Simulation summary

At the HISS level, a (010)-oriented Sr2ZnNBi surface in P2_1/m (4.2 Å thick layer) shows a calculated bandgap energy of 0.97 eV.
In the lab, bulk GeS2 (amorphous, glass) shows an optical gap of 3.2 eV (approximate). According to HSE06 hybrid DFT, a (100)-oriented GeS2 surface in Fdd2 (11.9 Å thick layer) (remark: doubtful: the cells may differ in a second way, such as a distortion that only some of them made, so their differences needn't come from the stated change) has a calculated bandgap energy of 2.82 eV.
In experiments on bulk MnB (Pnma), the band gap is 0 eV (a metal, no gap). According to PBEsol+DMFT, a (100)-oriented CrB-type MnB surface (4.4 Å thick layer) has a calculated bandgap energy of 0.00 eV.
According to DFT-LDA, a (10-10) film of AuGa (approximately 10 Å thick, with Pb on the outermost Ga sites) has a calculated bandgap energy of 0.00 eV.
At the HISS level, the (10-10) surface of Ca3PdGa3Ge2 in P-62m (17.9 Å film) shows a calculated bandgap energy of 0.00 eV.
According to M06-SX, LaPd4In2 in I4/mmm has a calculated bandgap energy of 0.00 eV.
According to HSE12, a (110)-oriented TiNb surface in P4/mmm (7.2 Å thick layer) has a calculated bandgap energy of 0.00 eV.
At the HSE06 hybrid DFT level, HfPd2Cu in Pmmn shows a calculated bandgap energy of 0.00 eV.